{"formula": "clean GaN(0001)-(2×2) surface with Ga adatoms", "case": "neutral Si atom on Ga's site, in-plane supercell area 1.05 nm²", "xc": "rev-vdW-DF2//r²SCAN+rVV10", "remark": "r2SCAN+rVV10 missed its lab check; the polar slab has an unscreened field", "segregation energy from the fifth atomic layer to an adatom's place (negative if favourable) [eV]": 1.18, "segregation energy from the fifth atomic layer to the top atomic layer (a site that bears an adatom) (negative if favourable) [eV]": 0.04, "segregation energy from the fifth atomic layer to the top atomic layer (a threefold site) (negative if favourable) [eV]": 0.47, "segregation energy, E(atomic layer 3) − E(atomic layer 5) [eV]": -0.51}